DFT results

PET-OMAD-S (machine-learned potential) predicts that Nb$_4$Ta$_3$ZrN$_8$ (P3m1, #156) (ε$_{biax}$ = -0.75% in the (0001) plane) has an energy relative to the unstrained cell of 2.114 meV/atom and a mean in-plane stress, positive in tension of -4.333 GPa.

DFT (PBEsol) predicts that HfWO5 (Pmm2) (+2% biaxial strain in the (001) plane) has an energy relative to the unstrained cell of 15.01 meV/atom and a mean in-plane stress, positive in tension of 8.552 GPa.

SevenNet-l3i5 (machine-learned potential) gives K2SeBr6 (Fm-3m) (+2.25% biaxial strain in the (001) plane, other dimensions held) an energy relative to the unstrained cell of 2.500 meV/atom and a mean in-plane stress, positive in tension of 0.474 GPa.

CHGNet 0.3.0+D3(BJ) (machine-learned potential) predicts that MoW$_3$S$_8$ (P$\bar{6}$m2, #187) (+1% strain applied along the [1$\bar{1}$00] axis) has an energy relative to the unstrained cell of 0.648 meV/atom and a uniaxial stress, positive in tension of 1.194 GPa.

DFT-LDA gives NbSeTe (P3m1, #156) (ε$_{biax}$ = -1.2% in the (0001) plane) (remark: doubtful: it includes the strain energy of another functional's geometry) an energy relative to the unstrained cell of 0.660 meV/atom.

CHGNet 0.3.0 (machine-learned potential) gives t-ZrO$_2$ (ε$_{biax}$ = +2.4% in the (001) plane) an energy relative to the unstrained cell of 18.23 meV/atom and a mean in-plane stress, positive in tension of 9.983 GPa.

DFT (PBEsol) gives stannite-type SnZnCu$_2$S$_4$ (under uniaxial strain of +1.6% in the [001] direction, other dimensions fixed) an energy relative to the unstrained cell of 1.406 meV/atom and a uniaxial stress, positive in tension of 1.643 GPa.

SevenNet-l3i5 (machine-learned potential) predicts that SnPbSSe (Pmm2, #25) (applied [010]–[100] shear of +4.5%) has an energy relative to the unstrained cell of 2.089 meV/atom and a shear stress of 0.532 GPa.

DFT (PBEsol) gives ZnCdTe$_2$ (R3m, #160) (ε$_{biax}$ = -0.75% in the (0001) plane) an energy relative to the unstrained cell of 0.830 meV/atom and a mean in-plane stress, positive in tension of -0.560 GPa.

PET-MAD-S 1.6+D3(BJ) (machine-learned potential) gives Sb$_2$SSeI$_2$ (Pmn2$_1$, #31) (ε$_{biax}$ = -2% in the (001) plane) an energy relative to the unstrained cell of 3.184 meV/atom and a mean in-plane stress, positive in tension of -0.836 GPa.

PET-MAD-S 1.6 (machine-learned potential) gives alpha-AlLiO$_2$ (R$\bar{3}$m, #166) (+1% biaxial strain in (11$\bar{2}$0), no Poisson relaxation) an energy relative to the unstrained cell of 1.845 meV/atom and a mean in-plane stress, positive in tension of 3.611 GPa.

DFT (PBE) predicts that AgBa$_2$Sb (Fm$\bar{3}$m, #225) (applied [110]–[001] shear of +3.38%) has an energy relative to the unstrained cell of 2.078 meV/atom and a shear stress of 0.537 GPa.